First-principles data

At the transition-state theory on HSE06-D3(BJ)//r2SCAN+rVV10 level, the reaction N-H* + Mo(NtBu)2(NMe2)2 → N-Mo(NtBu)2(NMe2)* + HNMe2 (Mo(NtBu)2(NMe2)2 = bis(tert-butylimido)bis(dimethylamido)molybdenum) at a full inhibitor layer of acetylacetone (enol) (bound by Hacac + NH2* → C5H7O2* + NH3; 3.4 per nm²) on amorphous Si3N4 with 4.3 NH2 and 4.3 NH per nm² (1.16 nm² cell, gas at 10 Pa) (remark: not checked against measurements; crowded by its periodic images; from a constrained structure, not a true saddle; its edge-sharing tetrahedra may be unusually reactive; one patch of a glass that a learned potential made; the final products' energy is unknown; the slab has a lower form; with estimated vibrations) shows a log10 of the net rate per site in s⁻¹, ignoring competing reactions (150 °C) of -85.7, a log10 of the net rate per site in s⁻¹, ignoring competing reactions (250 °C) of -70.3 and a log10 of the net rate per site in s⁻¹, ignoring competing reactions (350 °C) of -59.8.
At the transition-state theory on HSE06-D3(BJ)//r2SCAN+rVV10 level, the reaction O-H* + AlMe2(OiPr) → O-AlMe2* + iPrOH (AlMe2(OiPr) = isopropoxodimethylaluminium) at a full inhibitor layer of acetic acid (bound by AcOH + OH* → C2H3O2* + H2O; 3.4 per nm²), less one molecule per cell, on a-SiO2 (4.1 OH/nm²) (1.45 nm² supercell, gas pressure 10 Pa) (remark: not checked against measurements; one patch of a glass that a learned potential made; the slab has a lower form; with estimated vibrations) shows a log10 of the net rate per site in s⁻¹, ignoring competing reactions (150 °C) of 4.4, a log10 of the net rate per site in s⁻¹, ignoring competing reactions (250 °C) of 4.3 and a log10 of the net rate per site in s⁻¹, ignoring competing reactions (350 °C) of 4.3.
At the transition-state theory on ωB97M-V//r2SCAN+rVV10 level, the reaction O-H* + Hf(NMe2)4 → O-Hf(NMe2)3* + HNMe2 (Hf(NMe2)4 = tetrakis(dimethylamido)hafnium) at a full inhibitor layer of ethanol (bound by EtOH + OH* → C2H5O* + H2O; 5.4 per nm²), less one molecule per cell, on a-Al2O3 (7.2 OH/nm²) (1.11 nm² supercell, gas pressure 10 Pa) (remark: not checked against measurements; from a constrained structure, not a true saddle; one patch of a glass that a learned potential made; the slab has a lower form; with estimated vibrations) shows a log10 of the net rate per site in s⁻¹, ignoring competing reactions (150 °C) of -11.9, a log10 of the net rate per site in s⁻¹, ignoring competing reactions (250 °C) of -10.7 and a log10 of the net rate per site in s⁻¹, ignoring competing reactions (350 °C) of -9.8.
At the transition-state theory on optB88-vdW//r2SCAN+rVV10 level, the reaction O-H* + Hf(OtBu)4 → O-Hf(OtBu)3* + tBuOH (Hf(OtBu)4 = tetrakis(tert-butoxo)hafnium) at a full inhibitor layer of acetylacetone (enol) (bound by Hacac + OH* → C5H7O2* + H2O; 3.3 per nm²) on a-HfO2 (6.7 OH/nm²) (1.19 nm² supercell, gas pressure 10 Pa) (remark: not checked against measurements; crowded by its periodic images; from a constrained structure, not a true saddle; one patch of a glass that a learned potential made; the final products' energy is unknown; with estimated vibrations) shows a log10 of the net rate per site in s⁻¹, ignoring competing reactions (150 °C) of -43.9, a log10 of the net rate per site in s⁻¹, ignoring competing reactions (250 °C) of -37.0 and a log10 of the net rate per site in s⁻¹, ignoring competing reactions (350 °C) of -32.4.
According to transition-state theory on r2SCAN+rVV10, the reaction O-H* + Ru(tmm)(CO)3 → O-Ru(CO)3(tmm·H)* (Ru(tmm)(CO)3 = tricarbonyl(trimethylenemethane)ruthenium) at a full inhibitor layer of aniline (bound by aniline + OH* → C6H6N* + H2O; 4.2 per nm²) on Cu2O(100) with 5.6×10¹⁴ cm⁻² bridging OH (copper native oxide model) (1.43 nm² supercell, gas pressure 10 Pa) (remark: not checked against measurements; from a constrained structure, not a true saddle; the final products' energy is unknown; with estimated vibrations) has a log10 of the net rate per site in s⁻¹, ignoring competing reactions (150 °C) of -42.3, a log10 of the net rate per site in s⁻¹, ignoring competing reactions (250 °C) of -34.4 and a log10 of the net rate per site in s⁻¹, ignoring competing reactions (350 °C) of -29.0.
At the transition-state theory on optB88-vdW//r2SCAN+rVV10 level, the reaction [CHO2]* + HfCl4 → Cl* + [CHO2]HfCl3* at a full inhibitor layer of HCOOH (bound by HCOOH → CHO2* + ½ H2; 6.7 per nm²) on clean Cu(111) surface (1.48 nm² supercell, gas pressure 10 Pa) (remark: not checked against measurements; the product can fall back, so it assumes a further step that takes 1 s; with estimated vibrations) shows a log10 of the net rate per site in s⁻¹, ignoring competing reactions (150 °C) of 4.1, a log10 of the net rate per site in s⁻¹, ignoring competing reactions (250 °C) of 3.6 and a log10 of the net rate per site in s⁻¹, ignoring competing reactions (350 °C) of 3.0.
According to transition-state theory on rev-vdW-DF2//r2SCAN+rVV10, the reaction [C6H17N2Si]* + Ta(NMe2)5 → NMe2* + [C6H17N2Si]Ta(NMe2)4* (Ta(NMe2)5 = pentakis(dimethylamido)tantalum) at a full inhibitor layer of bis(dimethylamino)dimethylsilane (bound by SiMe2(NMe2)2 → SiC6H17N2* + ½ H2; 1.9 per nm²), less one molecule per cell, on clean Ru(0001) surface (1.57 nm² supercell, gas pressure 10 Pa) (remark: not checked against measurements; a structure isn't fully relaxed; from a constrained structure, not a true saddle; the final products' energy is unknown; with estimated vibrations) has a log10 of the net rate per site in s⁻¹, ignoring competing reactions (150 °C) of -31.5, a log10 of the net rate per site in s⁻¹, ignoring competing reactions (250 °C) of -26.8 and a log10 of the net rate per site in s⁻¹, ignoring competing reactions (350 °C) of -23.6.
According to transition-state theory on rev-vdW-DF2//r2SCAN+rVV10, the reaction FC6H4NH2 → C6H5FN* + H* (by C-H scission) on clean Mo(110) surface (1.12 nm² supercell, gas pressure 10 Pa) (remark: this method missed its lab check on sticking probabilities; assumes that the H is carried off; with estimated vibrations) has a log10 of the net rate per site in s⁻¹, ignoring competing reactions (150 °C) of 4.2, a log10 of the net rate per site in s⁻¹, ignoring competing reactions (250 °C) of 4.3, a log10 of the net rate per site in s⁻¹, ignoring competing reactions (350 °C) of 4.3 and a log10 of the net rate per site in s⁻¹, ignoring competing reactions (450 °C) of 4.3.
At the transition-state theory on rev-vdW-DF2//r2SCAN+rVV10 level, the reaction MoF6 → MoF5* + F* at a full inhibitor layer of 3-hexyne (bound by hexyne → C6H9* + ½ H2; 3.4 per nm²), less one molecule per cell, on clean W(110) surface (1.48 nm² supercell, gas pressure 10 Pa) (remark: not checked against measurements; an unconfirmed saddle; with estimated vibrations) shows a log10 of the net rate per site in s⁻¹, ignoring competing reactions (250 °C) of 4.2, a log10 of the net rate per site in s⁻¹, ignoring competing reactions (400 °C) of 4.1 and a log10 of the net rate per site in s⁻¹, ignoring competing reactions (550 °C) of 4.1.
According to transition-state theory on optB88-vdW//r2SCAN+rVV10, the reaction WF6 → WF5* + F* at a full inhibitor layer of aniline (bound by aniline → C6H6N* + ½ H2; 4.5 per nm²) on pristine (100) surface of TiN (1.78 nm² supercell, gas pressure 10 Pa) (remark: not checked against measurements; from a constrained structure, not a true saddle; other bonds change too; the top may be a constrained point on the way into the layer; with estimated vibrations) has a log10 of the net rate per site in s⁻¹, ignoring competing reactions (250 °C) of -8.0, a log10 of the net rate per site in s⁻¹, ignoring competing reactions (400 °C) of -6.2 and a log10 of the net rate per site in s⁻¹, ignoring competing reactions (550 °C) of -4.9.
At the transition-state theory on optB88-vdW//r2SCAN+rVV10 level, the reaction MoOF4 → MoOF3* + F* on a-Ta2O5 (4.7 OH/nm²) (1.27 nm² supercell, gas pressure 10 Pa) (remark: r2SCAN+rVV10 missed its lab check on sticking probabilities; includes a surface proton's move; one patch of a glass that a learned potential made; the product can fall back, so it assumes a further step that takes 1 s; the slab has a lower form; with estimated vibrations) shows a log10 of the net rate per site in s⁻¹, ignoring competing reactions (150 °C) of -5.5, a log10 of the net rate per site in s⁻¹, ignoring competing reactions (250 °C) of -4.3, a log10 of the net rate per site in s⁻¹, ignoring competing reactions (350 °C) of -4.5 and a log10 of the net rate per site in s⁻¹, ignoring competing reactions (450 °C) of -5.7.
At the transition-state theory on rev-vdW-DF2//r2SCAN+rVV10 level, the reaction Si-H* + RuCp2 → Si-Ru(C5H5)* + CpH (RuCp2 = bis(cyclopentadienyl)ruthenium) on Si(100)-(2×1), with one H on each dimer atom (1.18 nm² cell, gas at 10 Pa) (remark: this method missed its lab check on sticking probabilities) shows a log10 of the net rate per site in s⁻¹, ignoring competing reactions (150 °C) of -15.2, a log10 of the net rate per site in s⁻¹, ignoring competing reactions (250 °C) of -11.6, a log10 of the net rate per site in s⁻¹, ignoring competing reactions (350 °C) of -9.6 and a log10 of the net rate per site in s⁻¹, ignoring competing reactions (450 °C) of -8.1.
At the transition-state theory on HSE06-D3(BJ)//r2SCAN+rVV10 level, the reaction H2 → H* + H* on wurtzite CoO(0001) with 5.7 bridging OH per nm² (a model of native cobalt oxide) (1.40 nm² supercell, gas pressure 10 Pa) (remark: r2SCAN+rVV10 missed its lab check on barriers; the product can fall back, so it assumes a further step that takes 1 s; with estimated vibrations) shows a log10 of the net rate per site in s⁻¹, ignoring competing reactions (150 °C) of -8.4, a log10 of the net rate per site in s⁻¹, ignoring competing reactions (250 °C) of -8.7, a log10 of the net rate per site in s⁻¹, ignoring competing reactions (350 °C) of -8.9 and a log10 of the net rate per site in s⁻¹, ignoring competing reactions (450 °C) of -9.1.